Calculated properties

With optB86b-vdW on r2SCAN geometries, we obtain for Sc dissolved in ZrB2 (P6/mmm, #191) (Δμi ≤ 0 and vacancy E_f ≥ 0 as the only bounds on the rich limits, no limits from other compounds) (remark: the same calculation in r2SCAN missed its lab check; may not be converged with the cell's size; this route is in doubt) an equilibrium Ea for Zr-vacancy-assisted diffusion from the ground-state site, Zr-rich of 11.41 eV and a Q (V_Zr mechanism, equilibrium, B-rich, from the most stable site) of 8.25 eV.
With HSE06 hybrid DFT, we obtain for the iron–beryllium complex (Fe(Ga)–Be(Ga)) in GaN (charge-state-specific ground-state geometry) (remark: not checked against measurements) a V_rel (q = 0) of -4.0 Å^3, a slope of the defect formation energy versus biaxial strain in the (001) plane (tensile positive) for charge state 0 of 46 meV/%, a strain derivative of the defect formation energy for uniaxial stress along [100] (tensile strain positive), charge state 0, minimum over defect orientations of 5 meV/% and a maximum ∂E_form/∂ε over orientations, uniaxial tension along [100] with lateral relaxation, charge state 0 of 37 meV/%.
With LAK on r2SCAN geometries, we obtain for an O atom (of a hydroxyl; neighbours Zn at 1.94 Å (which has 4 O), Zn at 2.04 Å (4 O), Zn at 2.14 Å (4 O); H at 0.971 Å; 0.97 Å from the defect) at an O vacancy holding two H (charge +2; as one H on metal and a hydroxyl; the missing O was bonded to 1 Ga and 3 Zn; nearest metals Ga at 1.7 Å, Zn at 2.1 Å, Zn at 2.3 Å, Zn at 2.9 Å and Ga at 3.4 Å) in amorphous Ga-Zn oxide (Ga:Zn = 1:2) (remark: such values missed their lab check; a learned potential made the glass) a nuclear quadrupole coupling constant C_Q of ¹⁷O of -6.34 MHz and a quadrupolar asymmetry parameter ηQ of 0.33.
With r2SCAN+rVV10, we obtain for t-Hf0.5Zr0.5O2:Sr (P42/nmc) with 3.12% Sr on the cation sublattice and 1.56% charge-compensating V_O on the O sublattice (in-plane cell vectors of the polar phase's (111) plane scaled by -1% biaxial strain, own orientation of lowest energy, one special quasi-random Zr16Hf15SrO63 cell) (remark: this method missed its lab check; the tetragonal cell is distorted, and is tetragonal only on average) an energy relative to the polar orthorhombic Pca2_1 film of 29.6 meV per formula unit.
Calculations on near-interface N_Si in the Si3N4/Si(001) system (z = 2.1 Å into Si, with z = 0 at interface 1) with HSE06 hybrid DFT (remark: one site in one model; includes a wider rearrangement of the stack; this method missed its lab check) yield an Et − Ev (+1/0), Si of 0.59 eV and an Et − Ev (0/-1), Si of 0.90 eV.
Calculations on the fluorine–carbon complex (F(C)–C(Si)) in 4H-SiC (at the h site of Si and the k site of C, spin moment 0 μB in charge state +1 and 1 μB in charge state 0) with HSE06 hybrid DFT (remark: may be a broken-symmetry spin state; such energies were too low in their lab check) yield a photon energy of vertical emission on electron capture at charge +1, if radiative of 0.42 eV, a vertical excitation energy from the defect level to the CBM, initial charge state 0 of 1.80 eV, a vertical transition energy for radiative hole capture, initial charge state 0 of 1.34 eV and an E_opt (vertical), hole photoionization to the valence band from charge +1 of 2.72 eV.
With G₀W₀@r2SCAN + r2SCAN+rVV10 relaxation energies, we obtain for Ir on Zn's site in ZnTe (F-43m) (remark: spin-orbit coupling matters here, and is left out; less sure for a partly filled d or f shell; a charge may not be stable; a doubtful quasiparticle; not converged with the cell's size; not checked against measurements) a (+2/+1) charge transition level above the VBM of 0.32 eV.
With RPBE on r2SCAN geometries, we obtain for indium incorporated on the niobium sublattice in NbN (P-6m2, #187) (remark: not checked against measurements) a solution energy of In relative to bulk In and bulk Nb of 5.01 eV.